DFT results

Task: estimate the PBEsol + non-self-consistent spin-orbit coupling on rescaled r2SCAN geometries result for a free-standing 0.84 nm thick (100) film of PdSi (space group Pnma) (12 atomic layers, both faces Si-terminated and cut 0.97 Å above the next Pd layer, 300 K, current along [010]) (remark: not checked against measurements).
Answer: ballistic conductance per width G/W at -0.2 eV relative to the Fermi level 6.08 G₀/nm, ballistic conductance per width G/W at -0.1 eV relative to the Fermi level 5.51 G₀/nm, ballistic conductance per width G/W at +0.1 eV relative to the Fermi level 5.51 G₀/nm and ballistic conductance per width G/W at +0.2 eV relative to the Fermi level 4.93 G₀/nm

Q: What does PBEsol on rescaled r2SCAN geometries give for a substrate-free layer, 0.62 nm thick, parallel to the (110) plane of osmium monosilicide (OsSi) (space group Pm-3m) (conduction along [001] at 300 K, 3 atomic planes thick) (remark: not checked against measurements)?
A: The ballistic conductance per width G/W at -0.2 eV relative to the Fermi level is 7.40 G₀/nm, the ballistic conductance per width G/W at -0.1 eV relative to the Fermi level is 8.52 G₀/nm, the ballistic conductance per width G/W at +0.1 eV relative to the Fermi level is 7.61 G₀/nm and the ballistic conductance per width G/W at +0.2 eV relative to the Fermi level is 7.80 G₀/nm.